SrNiPb2 in Cmcm | TM (remark: doubtful: it includes the strain energy of another functional's geometry) | heat of formation: -0.2 eV atom⁻¹
Sc5PdGa4 in P4/mmm | PBEsol | heat of formation: -0.7 eV atom⁻¹
MnSnS4 in P2/m, spin-polarized, FM | rev-vdW-DF2 | heat of formation: -0.6 eV atom⁻¹
Sr2RuAlSe6 in Fm-3m | MACE-MPA-0 (machine-learned potential) | heat of formation: -0.8 eV atom⁻¹
C10H6As4Te4 in Fmmm | r2SCAN+D3(BJ) | heat of formation: 0.4 eV atom⁻¹
BaAgAl3 in I4mm | r2SCAN | heat of formation: -0.3 eV atom⁻¹
PtNi3Ge2 in P4mm | LDA | heat of formation: -0.4 eV atom⁻¹
Zn3CuSe4 in P-43m | HSE06 (remark: doubtful: it includes the strain energy of another functional's geometry) | heat of formation: -0.6 eV atom⁻¹
NiPd2In3 in P3m1 | SevenNet-l3i5 (machine-learned potential) | heat of formation: -0.1 eV atom⁻¹
Ga2PAs in R-3m | PBEsol | heat of formation: -0.2 eV atom⁻¹
PbHg4S5 in I4/mmm | r2SCAN+rVV10 (remark: doubtful: it includes the strain energy of another functional's geometry) | heat of formation: -0.2 eV atom⁻¹
Mo2Nb2CN in P3m1 | PBEsol | heat of formation: -0.5 eV atom⁻¹